First-principles data

At the r2SCAN on HSE06 geometries level, F on O's site next to La on Hf's site in monoclinic HfO2 in P21/c (charge -1, spin 1/2, on the O site with 3 Hf at a mean 2.08 Å, about C1 symmetry, nucleus: Hf with 7 O at 2.04 to 2.25 Å, 5.62 Å from the atom with the most spin) (remark: hardly checked against measurements for such a metal; this charge is never the stable one; the orbital term is left out, and may be large; the isotropic part lacks core polarization) shows an isotropic ¹⁷⁷Hf hyperfine coupling a of 15.4 MHz and an axial ¹⁷⁷Hf hyperfine coupling b (A∥ = a + 2b) of -0.41 MHz.

According to DD-PBE0 on HSE06 geometries, the lanthanum-lanthanum pair (La_Zr–La_Zr) in HZO (HfZrO₄) in Pc (polar orthorhombic phase, Hf and Zr in alternate (001) planes, charge -1, spin 1/2, about C1 symmetry, nucleus: Hf with 7 O at 2.00 to 2.36 Å, 2.08 Å from the atom with the most spin) (remark: this charge is never the stable one; the isotropic part lacks core polarization) has an isotropic ¹⁷⁷Hf hyperfine coupling a of -21.8 MHz and an axial ¹⁷⁷Hf hyperfine coupling b (A∥ = a + 2b) of -0.92 MHz.

According to HSE06 hybrid DFT, C on N's site next to Hf on Al's site in wurtzite AlN in P63mc (charge +1, spin 1/2, about C3v symmetry, nucleus: Hf with 3 N at 2.02 to 2.03 Å and 1 C at 2.09 Å, part of the defect, 2.09 Å from the atom with the most spin) (remark: the isotropic part lacks core polarization) has an isotropic ¹⁷⁷Hf hyperfine coupling a of 367 MHz and an axial ¹⁷⁷Hf hyperfine coupling b (A∥ = a + 2b) of 22.9 MHz.

At the HSE06 hybrid DFT level, the titanium-aluminum pair (Ti_Hf–Al_Si) in tetragonal hafnium orthosilicate (HfSiO₄) in I4₁/amd (charge 0, spin 1/2, about Cs symmetry, nucleus: Hf with 8 O at 2.10 to 2.41 Å, 2.41 Å from the atom with the most spin) (remark: the isotropic part lacks core polarization) shows an isotropic ¹⁷⁷Hf hyperfine coupling a of -8.41 MHz and an axial ¹⁷⁷Hf hyperfine coupling b (A∥ = a + 2b) of -0.45 MHz.